DFT results

When SnMoS4 (P-6m2) (-2.4% isotropic strain within the (0001) plane) is calculated with rev-vdW-DF2, the lattice strain Δd/d_0 of the (0001) planes is 1.017 %. When HfVN2 (P-6m2) (+2.4% biaxial strain in the (0001) plane) is calculated with PBEsol, the lattice strain Δd/d_0 of the (0001) planes is -1.281 %. We ran PBEsol on ordered LiTa0.5Nb0.5O3 (R3) (+2% isotropic strain within the (0001) plane) and found that its lattice strain Δd/d_0 of the (0001) planes is -1.131 %. When ZrN (P63/mmc) (-1.5% biaxial strain in the (0001) plane) is calculated with PBEsol, the lattice strain Δd/d_0 of the (0001) planes is 0.796 %. When ordered AlP0.5As0.5 (R3m) (-3% isotropic strain within the (0001) plane) is calculated with PBE, the lattice strain Δd/d_0 of the (0001) planes is 1.563 %. We ran r2SCAN on ordered InAs0.5P0.5 (P3m1) (+2% isotropic strain within the (0001) plane) and found that its lattice strain Δd/d_0 of the (0001) planes is -1.006 %. We ran PBE on In2Ga5As7 (R3m) (-1% isotropic strain within the (0001) plane) and found that its lattice strain Δd/d_0 of the (0001) planes is 0.492 %. When 1T-TiSe2 (P-3m1) (-1% isotropic strain within the (0001) plane) is calculated with PBE+D3(BJ), the lattice strain Δd/d_0 of the (0001) planes is 0.551 %. We ran PBE+D3(BJ) on MgCdPI (P3m1) (-1% isotropic strain within the (0001) plane) and found that its lattice strain Δd/d_0 of the (0001) planes is 0.533 %. When FeTaS4 (P-6m2) (+3% isotropic strain within the (0001) plane) is calculated with PBE+D3(BJ), the lattice strain Δd/d_0 of the (0001) planes is -1.318 %. When HfMoCN (P3m1) (-2.4% biaxial strain in the (0001) plane) is calculated with r2SCAN, the lattice strain Δd/d_0 of the (0001) planes is 2.174 %. We ran PBEsol on phenacite-type Ge3N4 (+3% isotropic strain within the (0001) plane) and found that its lattice strain Δd/d_0 of the (0001) planes is -1.174 %. When alpha-LiAlO2 (R-3m) (+1.2% isotropic strain within the (0001) plane) is calculated with PBEsol, the lattice strain Δd/d_0 of the (0001) planes is -0.300 %. We ran r2SCAN on ordered Sb2Se0.75Te0.25 (P3m1) (-1.2% isotropic strain within the (0001) plane) and found that its lattice strain Δd/d_0 of the (0001) planes is 1.933 %. We ran r2SCAN on ordered Si0.5Ge0.5 (P-6m2) (+0.8% isotropic strain within the (0001) plane) and found that its lattice strain Δd/d_0 of the (0001) planes is -0.201 %. We ran PBEsol on ordered In0.5Ga0.5N (P3m1) (+2.4% isotropic strain within the (0001) plane) and found that its lattice strain Δd/d_0 of the (0001) planes is -1.471 %. We ran PBE+D3(BJ) on WTiSSe3 (P3m1) (+2% biaxial strain in the (0001) plane) and found that its lattice strain Δd/d_0 of the (0001) planes is -0.750 %. When ordered Ga0.5Al0.5Bi (P3m1) (+1% isotropic strain within the (0001) plane) is calculated with PBEsol, the lattice strain Δd/d_0 of the (0001) planes is -0.497 %. When NiCu4Al2 (R3m) (+2.25% isotropic strain within the (0001) plane) is calculated with PBE, the lattice strain Δd/d_0 of the (0001) planes is -1.495 %.